{"compound": "wurtzite AlN doped with Be on 18.8% of cation sites and charge-compensated by vacancies on 6.25% of the N sites", "system": "stress-free, one quasi-random Al39Be9N45 cell", "method": "LDA", "remark": "the same calculation in r2SCAN+rVV10 missed its lab check", "high-frequency relative permittivity ε∞ perpendicular to c": 4.45, "ε∞ (E ∥ c)": 4.68}
{"compound": "wurtzite AlN with Mg on 16.7% of the cation sites and Ti on 16.7% of the cation sites", "system": "(0001) film at -2% biaxial strain, one quasi-random Al32Mg8Ti8N48 cell", "method": "PBEsol", "remark": "the same calculation in r2SCAN+rVV10 missed its lab check", "high-frequency relative permittivity ε∞ perpendicular to c": 5.39, "ε∞ (E ∥ c)": 5.74}